compound & space group & system & method & computed smallest valence-to-conduction band gap at the same k-point [eV] & measured \\
\hline
MgZn$_2$Te$_3$ & Imm2 & - & HSEsol & 2.458 & - \\
InSbSSe$_2$ & P3m1 & +1% uniaxial strain along [11-20], other dimensions held & rev-vdW-DF2 & 0.441 & - \\
GeBi$_6$Te$_{10}$ & R$\bar{3}$m & -3.6% biaxial strain in the (0001) plane & r2SCAN+D3(BJ) & 1.006 & - \\
Te & P3121 & - & HSE06 & 1.050 & band gap 0.32 eV (298 K) \\
HfSiO4 & F-43m & - & DD-RSH-CAM & 9.513 & - \\
AuTaBr$_6$ & R$\bar{3}$ & at 8 GPa & HSE06 & 1.530 & - \\
cubic perovskite BaTiO$_3$ & - & -1.6% biaxial strain in the (001) plane & r²SCAN & 2.302 & unstrained BaTiO3 (Pm-3m): band gap 3.41 eV (thermal gap from high-temperature equilibrium conductivity (above 600 C), conductivity minimum vs PO2) \\
C14H14N4S6 & P-1 & - & HSE06+D3(BJ) & 1.198 & - \\